Calculations on TiZr2N3(001) (No. 71) (9.4-Å-thick slab) with PBEsol yield a DOS near EF (about ±0.2 eV) of 0.447 states/eV per atom.

With LDA, we obtain for the (001) surface of TiGeSi (C2/c) (10.7 Å film) a DOS near EF (about ±0.2 eV) of 0.633 states/eV per atom.

With PBEsol, we obtain for Ti3ZrN4(010) (No. 12) (6.1-Å-thick slab) a DOS near EF (about ±0.2 eV) of 0.477 states/eV per atom.

With PBE+U, we obtain for NbTiO4 (No. 119) a DOS near EF (about ±0.2 eV) of 0.609 states/eV per atom and a maximum site-projected spin moment of 0.000 Bohr magnetons.

With r2SCAN, we obtain for FePtNi2 (Pmmm) a DOS near EF (about ±0.2 eV) of 0.774 states/eV per atom, a mean Fermi velocity ⟨vF⟩ of 3.395 10⁵ m/s, a DOS spin polarization near EF of -58.46 % and a maximum site-projected spin moment of 3.143 Bohr magnetons.

Calculations on PtIrMn2(001) (No. 12) (4.3-Å-thick slab) with r2SCAN (remark: not the ground state) yield a DOS near EF (about ±0.2 eV) of 0.844 states/eV per atom, a DOS spin polarization near EF of 29.22 % and a maximum site-projected spin moment of 3.840 Bohr magnetons.

With PBEsol, we obtain for Bi2Th (No. 129) (remark: doubtful) a DOS near EF (about ±0.2 eV) of 0.414 states/eV per atom.

Calculations on Al3Ir(111) (No. 221) (8.9-Å-thick slab) with revPBE (remark: doubtful: the k-mesh, or the interpolation on it, may be too coarse) yield a DOS near EF (about ±0.2 eV) of 0.300 states/eV per atom.

Calculations on Mn2LaSi2(101) (No. 139) (11.3-Å-thick slab) with PBE yield a DOS near EF (about ±0.2 eV) of 0.773 states/eV per atom, a DOS spin polarization near EF of -15.04 % and a maximum site-projected spin moment of 2.866 Bohr magnetons.

With PBE, we obtain for InPtLa (No. 189) a DOS near EF (about ±0.2 eV) of 0.722 states/eV per atom.

With rVV10, we obtain for Mo2W3Si10(100) (No. 12) (8.3-Å-thick slab) a DOS near EF (about ±0.2 eV) of 0.457 states/eV per atom.

Calculations on TaHf2C3(010) (No. 71) (9.1-Å-thick slab) with PBEsol yield a DOS near EF (about ±0.2 eV) of 0.210 states/eV per atom.

Calculations on a sheet of Mo3SnTe8 (Pm) (2 layers) with PBE+D3(BJ) yield a DOS near EF (about ±0.2 eV) of 0.472 states/eV per atom.

Calculations on a (111) slab of Be2B (diberyllium boride) (around 11 Å in thickness) with RPBE yield a DOS near EF (about ±0.2 eV) of 0.337 states/eV per atom.

Calculations on Mo2W2Ta (No. 12) with PBEsol yield a DOS near EF (about ±0.2 eV) of 0.439 states/eV per atom.

Calculations on alpha-titanium(II) oxide(100) (No. 12) (14.1-Å-thick slab) with r2SCAN yield a DOS near EF (about ±0.2 eV) of 0.407 states/eV per atom.

Calculations on NiCo(001) (No. 227) (6.9-Å-thick slab) with PBEsol yield a DOS near EF (about ±0.2 eV) of 1.280 states/eV per atom, a DOS spin polarization near EF of -71.63 % and a maximum site-projected spin moment of 1.901 Bohr magnetons.

With PBEsol, we obtain for the (10-10) surface of FePd (P63/mmc) (7.0 Å film) a DOS near EF (about ±0.2 eV) of 0.819 states/eV per atom, a DOS spin polarization near EF of -64.79 % and a maximum site-projected spin moment of 2.960 Bohr magnetons.

With WC, we obtain for a (0001) slab of Ag (metallic silver) (around 7 Å in thickness) a DOS near EF (about ±0.2 eV) of 0.299 states/eV per atom.

Calculations on V2NbSi6(001) (No. 21) (6.5-Å-thick slab) with PBE yield a DOS near EF (about ±0.2 eV) of 0.972 states/eV per atom.

With r²SCAN+rVV10, we obtain for the (010) surface of Ni2SiGe (Pmc21) (11.3 Å film) a DOS near EF (about ±0.2 eV) of 0.460 states/eV per atom.

With r2SCAN, we obtain for the (100) surface of Zr3Ga2 (P4/mbm) (10.9 Å film) a DOS near EF (about ±0.2 eV) of 1.172 states/eV per atom.

Calculations on a 2D sheet of TiGePTe2 (No. 160) (3-layer slab) with r²SCAN+D3(BJ)-ATM yield a DOS near EF (about ±0.2 eV) of 0.384 states/eV per atom.

Calculations on ReMo(10-10) (No. 166) (4.8-Å-thick slab) with PBE yield a DOS near EF (about ±0.2 eV) of 1.224 states/eV per atom.

Calculations on Al2GaNi2(11-20) (No. 156) (6.0-Å-thick slab) with LDA (remark: doubtful) yield a DOS near EF (about ±0.2 eV) of 0.470 states/eV per atom.

Calculations on GaInTe2 (No. 166) with PBEsol yield a DOS near EF (about ±0.2 eV) of 0.424 states/eV per atom and a mean Fermi velocity ⟨vF⟩ of 9.308 10⁵ m/s.

Calculations on a (110) slab of K (elemental potassium) (around 11 Å in thickness) with WC yield a DOS near EF (about ±0.2 eV) of 0.883 states/eV per atom.

With PBE, we obtain for Zr2HfN3(010) (No. 71) (9.1-Å-thick slab) a DOS near EF (about ±0.2 eV) of 0.400 states/eV per atom.

With PBEsol, we obtain for NiPdCo2(11-20) (No. 166) (3.8-Å-thick slab) a DOS near EF (about ±0.2 eV) of 1.453 states/eV per atom, a DOS spin polarization near EF of -69.59 % and a maximum site-projected spin moment of 1.918 Bohr magnetons.

With r2SCAN, we obtain for the (100) surface of TiSi (Cmmm) (5.4 Å film) a DOS near EF (about ±0.2 eV) of 0.821 states/eV per atom.

Calculations on fluorite-type cobalt disilicide(111) (18.4-Å-thick slab) with RPBE yield a DOS near EF (about ±0.2 eV) of 0.475 states/eV per atom.

Calculations on a (001) slab of Co (cobalt metal) (around 12 Å in thickness) with PBE yield a DOS near EF (about ±0.2 eV) of 1.154 states/eV per atom, a DOS spin polarization near EF of -73.61 % and a maximum site-projected spin moment of 1.879 Bohr magnetons.